{"compound": "orthorhombic BaF2", "system": "Y-on-Ba substitution (Y_Ba)", "method": "HSE06", "ε(1+/0) − Ev [eV]": 8.32, "Ec − ε(1+/0) [eV]": 0.80, "ε(0/1-) − Ev [eV]": 8.39, "Ec − ε(0/1-) [eV]": 0.73}
{"compound": "BaSr2O3", "space_group": "P-3m1", "system": "O vacancy, site 2d at 1/3 2/3 0.82", "method": "r²SCAN with HSE06 band edges", "remark": "further charges may be stable", "ε(2+/1+) − Ev [eV]": 2.48, "Ec − ε(2+/1+) [eV]": 1.68}
{"compound": "CsErZnSe3", "space_group": "Cmcm", "system": "N on Se's site, site 4c at 0 0.95 0.25", "method": "DD-RSH-CAM", "remark": "further charges may be stable; 4f levels left out", "ε(1+/0) − Ev [eV]": 0.15, "Ec − ε(1+/0) [eV]": 3.49, "ε(0/1-) − Ev [eV]": 0.86, "Ec − ε(0/1-) [eV]": 2.78}
{"compound": "β-Ga2O3", "system": "N-on-O substitution next to a Ca-on-Ga substitution (N_O–Ca_Ga)", "method": "r2SCAN", "ε(1-/2-) − Ev [eV]": 2.16}
{"compound": "cadmium zinc selenide (CdZn7Se8)", "space_group": "F-43m", "system": "F-on-Se substitution (F_Se), crystallographic site 16e, x/a = 0.87, y/b = 0.87, z/c = 0.87", "method": "HSE06", "ε(1+/1-) − Ev [eV]": 1.94, "Ec − ε(1+/1-) [eV]": 0.28}
{"compound": "CaAg2SiSe4", "space_group": "I222", "system": "interstitial H", "method": "HSE06", "ε(0/1-) − Ev [eV]": 0.02, "Ec − ε(0/1-) [eV]": 0.78}
{"compound": "AsCd2P3Si2", "space_group": "C2", "system": "P vacancy (V_P), 4c (0.25, 0.24, 0.3)", "method": "r²SCAN with HSE06 band edges", "remark": "further charges may be stable", "ε(3+/1+) − Ev [eV]": 0.10, "Ec − ε(3+/1+) [eV]": 1.81, "ε(1+/0) − Ev [eV]": 0.80, "Ec − ε(1+/0) [eV]": 1.11, "ε(0/1-) − Ev [eV]": 0.98, "Ec − ε(0/1-) [eV]": 0.93}
{"compound": "gallium aluminum nitride (GaAl3N4)", "space_group": "Cm", "system": "Si-on-Ga substitution (Si_Ga)", "method": "r²SCAN with HSE06 band edges", "ε(1+/0) − Ev [eV]": 4.84, "Ec − ε(1+/0) [eV]": 0.05}
{"compound": "Ag2CdSnSe3S", "space_group": "Cm", "system": "Sn vacancy", "method": "r²SCAN+rVV10 with HSE06 band edges", "ε(2+/1+) − Ev [eV]": 0.27, "Ec − ε(2+/1+) [eV]": 0.55, "ε(1+/0) − Ev [eV]": 0.66, "Ec − ε(1+/0) [eV]": 0.16}
{"compound": "barium zirconium oxide (Ba3Zr2O7)", "space_group": "I4/mmm", "system": "O vacancy (V_O), site multiplicity 2, Wyckoff letter b, coordinates 0, 0, 0.5", "method": "DD-RSH-CAM", "remark": "further charges may be stable", "ε(2+/1+) − Ev [eV]": 4.20, "Ec − ε(2+/1+) [eV]": 1.73, "ε(1+/0) − Ev [eV]": 5.16, "Ec − ε(1+/0) [eV]": 0.77}
{"compound": "ZnIn2SnP4", "space_group": "I-42m", "system": "Zn on In's site", "method": "HSE06", "ε(0/1-) − Ev [eV]": 0.03, "Ec − ε(0/1-) [eV]": 1.42}
{"compound": "barium lanthanum niobium oxide (Ba2LaNbO6)", "space_group": "C2/m", "system": "Y-on-Ba substitution (Y_Ba)", "method": "HSE06", "remark": "further charges may be stable", "ε(1+/0) − Ev [eV]": 4.17, "Ec − ε(1+/0) [eV]": 0.41}
{"compound": "barium yttrium tantalum oxide (Ba2YTaO6)", "space_group": "I4/m", "system": "antisite Ba on the Y sublattice (Ba_Y)", "method": "DD-RSH-CAM", "ε(1+/0) − Ev [eV]": 1.20, "Ec − ε(1+/0) [eV]": 5.12, "ε(0/1-) − Ev [eV]": 1.79, "Ec − ε(0/1-) [eV]": 4.53}
{"compound": "Li3NaO4Si", "space_group": "I41/a", "system": "antisite Li on the Si sublattice (Li_Si)", "method": "HSE06", "remark": "further charges may be stable", "ε(1-/3-) − Ev [eV]": 3.53, "Ec − ε(1-/3-) [eV]": 2.95}
{"compound": "Ag2CdS3SeSn", "space_group": "Cm", "system": "Al-on-Sn substitution (Al_Sn)", "method": "HSE06", "ε(0/1-) − Ev [eV]": 0.06, "Ec − ε(0/1-) [eV]": 1.06}
{"compound": "alpha-Si3N4", "space_group": "P31c", "system": "Ga on Si's site, site 6c at 0.09 0.83 0.29", "method": "DD-RSH-CAM", "remark": "further charges may be stable", "ε(1+/0) − Ev [eV]": 0.59, "Ec − ε(1+/0) [eV]": 6.71, "ε(0/1-) − Ev [eV]": 1.51, "Ec − ε(0/1-) [eV]": 5.78}
{"compound": "h-InO3Y", "system": "F-on-O substitution (F_O), 6c (0.31, 0, 0.1)", "method": "r²SCAN with HSE06 band edges", "ε(1+/0) − Ev [eV]": 3.53, "Ec − ε(1+/0) [eV]": 0.03}
{"compound": "strontium tantalum oxide (Sr4Ta2O9)", "space_group": "P63/m", "system": "O vacancy (V_O), Wyckoff position 12i (0.08, 0.35, 0.6)", "method": "r²SCAN with HSE06 band edges", "ε(2+/1+) − Ev [eV]": 3.31, "Ec − ε(2+/1+) [eV]": 2.58, "ε(1+/0) − Ev [eV]": 3.96, "Ec − ε(1+/0) [eV]": 1.92, "ε(0/1-) − Ev [eV]": 5.32, "Ec − ε(0/1-) [eV]": 0.57}
{"compound": "monoclinic As2Co", "system": "Ge-on-As substitution (Ge_As), crystallographic site 4e, x/a = 0.35, y/b = 0.63, z/c = 0.13", "method": "r²SCAN with HSE06 band edges", "ε(0/1-) − Ev [eV]": 0.01, "Ec − ε(0/1-) [eV]": 0.27}
{"compound": "zirconium oxide (ZrO2)", "space_group": "P42/nmc", "system": "F in an interstitial position (F_i)", "method": "HSE06", "ε(3+/1+) − Ev [eV]": 1.41, "Ec − ε(3+/1+) [eV]": 4.31, "ε(1+/1-) − Ev [eV]": 2.08, "Ec − ε(1+/1-) [eV]": 3.64}
{"compound": "NaCdAs", "space_group": "Pnma", "system": "interstitial H", "method": "HSE06", "ε(1+/0) − Ev [eV]": 0.23, "Ec − ε(1+/0) [eV]": 0.00}
{"compound": "GaPS3Se", "space_group": "P1", "system": "F-on-Se substitution (F_Se)", "method": "HSE06", "ε(1+/1-) − Ev [eV]": 1.67, "Ec − ε(1+/1-) [eV]": 1.47}
{"compound": "quartz-type GeO2", "system": "H in an interstitial position next to an O vacancy (H_i–V_O)", "method": "HSE06", "remark": "v_O–H_i(+3) may not be converged", "ε(3+/1+) − Ev [eV]": 1.99, "Ec − ε(3+/1+) [eV]": 3.48}
{"compound": "barium scandium aluminum oxide (Ba6Sc2Al4O15)", "space_group": "P2/c", "system": "Ba vacancy (V_Ba), on the 4g position, fractional coordinates 0.03, 0.25, 0.59", "method": "DD-RSH-CAM", "ε(0/1-) − Ev [eV]": 2.38, "Ec − ε(0/1-) [eV]": 4.53, "ε(1-/2-) − Ev [eV]": 2.41, "Ec − ε(1-/2-) [eV]": 4.50}
{"compound": "B10H4K4O19", "space_group": "C2/c", "system": "Pm-on-K substitution (Pm_K), 8f (0.22, 0.39, 0.35)", "method": "r²SCAN with HSE06 band edges", "remark": "4f levels left out", "ε(2+/1+) − Ev [eV]": 4.04, "Ec − ε(2+/1+) [eV]": 2.97, "ε(1+/0) − Ev [eV]": 5.14, "Ec − ε(1+/0) [eV]": 1.87, "ε(0/1-) − Ev [eV]": 5.73, "Ec − ε(0/1-) [eV]": 1.28}
{"compound": "strontium zinc palladium oxide (Sr2ZnPdO5)", "space_group": "Cmc21", "system": "antisite Zn on the Pd sublattice (Zn_Pd)", "method": "r²SCAN with HSE06 band edges", "remark": "further charges may be stable", "ε(1-/2-) − Ev [eV]": 0.77, "Ec − ε(1-/2-) [eV]": 1.15}
{"compound": "CuAu-ordered AsGa2P", "space_group": "P-4m2", "system": "Mn-on-Ga substitution (Mn_Ga)", "method": "HSE06", "ε(0/1-) − Ev [eV]": 0.37, "Ec − ε(0/1-) [eV]": 1.53}
{"compound": "frohbergite (FeTe2)", "system": "Sb-on-Te substitution (Sb_Te)", "method": "r²SCAN with HSE06 band edges", "ε(0/1-) − Ev [eV]": 0.01, "Ec − ε(0/1-) [eV]": 1.08}
{"compound": "pyrite-type GeN2", "system": "H in an interstitial position (H_i)", "method": "HSE06", "ε(1+/1-) − Ev [eV]": 1.48, "Ec − ε(1+/1-) [eV]": 2.38}
{"compound": "MgMoO4·H2O", "space_group": "P-1", "system": "O vacancy, site 2i at 0.41 0.03 0.22", "method": "DD-RSH-CAM", "remark": "further charges may be stable", "ε(2+/0) − Ev [eV]": 4.76, "Ec − ε(2+/0) [eV]": 3.34}
{"compound": "silver bismuth fluoride (AgBiF4)", "space_group": "P4/mmm", "system": "interstitial Ag (Ag_i)", "method": "r²SCAN with HSE06 band edges", "ε(1+/0) − Ev [eV]": 3.56, "Ec − ε(1+/0) [eV]": 0.25}
{"compound": "Ag2La2O2SeTe", "space_group": "P4mm", "system": "Mg-on-La substitution (Mg_La), site multiplicity 1, Wyckoff letter b, coordinates 0.5, 0.5, 0.6", "method": "HSE06", "ε(0/1-) − Ev [eV]": 0.03, "Ec − ε(0/1-) [eV]": 2.02}